LDA predicts that RhPt₂Ga₂ (space group P-3m1) has a bulk modulus of 195 GPa.